Simulation summary

PbPd (Cmcm, #63); AM05; DOS within ~0.2 eV of EF 0.512 states/eV per atom; avg. Fermi velocity vF 8.268 10⁵ m/s; VRH shear modulus G 22.81 GPa; isotropic Young's modulus in the Voigt–Reuss–Hill (VRH) scheme 63.18 GPa; C11 105.6 GPa; C12 85.34 GPa
HfZrB4 (P6/mmm), -1% biaxial strain in the (10-10) plane; PBEsol; DOS within ~0.2 eV of EF 0.101 states/eV per atom; energy relative to the unstrained structure 4.125 meV per atom; ⟨σ∥⟩ (tension positive) -6.622 GPa
Sr2Au4AgSn3 (P-4m2); v2-sregTM; DOS within ~0.2 eV of EF 0.364 states/eV per atom
CuPbSc (P-62m, #189), +1.6% biaxial strain in the (10-10) plane; PBEsol; DOS within ~0.2 eV of EF 0.235 states/eV per atom; energy relative to the unstrained structure 4.356 meV per atom; ⟨σ∥⟩ (tension positive) 2.353 GPa
Cr2Ir3Pt3 (Fmmm), on the lattice of Cr2Co3Ir3; r2SCAN; DOS within ~0.2 eV of EF 0.755 states/eV per atom; spin polarization near EF 57.42 %; maximum atom-resolved spin moment 2.482 μB
A15 Nb3Sn (Pm-3n), -1% biaxial strain in the (110) plane; HSE06 (remark: doubtful: the cells may differ in a second way, such as a distortion that only some of them made, so their differences needn't come from the stated change); DOS within ~0.2 eV of EF 0.887 states/eV per atom
FeMnPtTi (Pmmm, #47), -2.4% uniaxial strain along [001]; r2SCAN (remark: doubtful); DOS within ~0.2 eV of EF 0.598 states/eV per atom; avg. Fermi velocity vF 3.008 10⁵ m/s; spin polarization near EF -80.52 %; maximum atom-resolved spin moment 3.579 μB; energy relative to the unstrained structure 1.181 meV per atom; uniaxial stress (tension positive) -0.797 GPa
CuHg6 (R-3m, #166); PBEsol; DOS within ~0.2 eV of EF 0.285 states/eV per atom
Ir3PdNi4 (Pmm2); PBEsol; DOS within ~0.2 eV of EF 1.494 states/eV per atom
Ga2Ti3Zr3 (P-6m2, #187); BLYP (remark: doubtful: the average over energy may be far from the value at the Fermi level itself, and can even change the other way); DOS within ~0.2 eV of EF 0.925 states/eV per atom
C2GeSiSn4 (Pm, #6), +1.5% uniaxial strain along [100]; PBEsol; DOS within ~0.2 eV of EF 0.237 states/eV per atom; energy relative to the unstrained structure 1.799 meV per atom; uniaxial stress (tension positive) 1.792 GPa
Ni3P2 (P-4m2, #115), on the lattice of Rh3P2; HSE06; DOS within ~0.2 eV of EF 0.454 states/eV per atom